{"formula": "MoO(SO4)", "sg": "P4/n", "xc": "r²SCAN+U", "formation enthalpy [eV per atom]": -1.72}
{"formula": "CuPt3O4", "sg": "Pmna", "case": "temperature: 300", "xc": "r²SCAN+rVV10", "remark": "without scattering by spins", "highest principal lattice thermal conductivity (LTC) at 300 K from an r2SCAN phonon BTE calculation [W/mK]": 61.94, "Tr(κL)/3 of the isotopically pure material at 300 K (BTE, r2SCAN functional) [W/mK]": 52.65, "BTE-calculated LTC along the a axis at 300 K using r2SCAN [W/mK]": 61.94, "lattice thermal cond. κ_latt ∥ b (T = 300 K, r2SCAN, Boltzmann eq.) [W/mK]": 38.08, "c-axis lattice thermal conductivity at 300 K from the Boltzmann transport equation with r2SCAN [W/mK]": 54.09}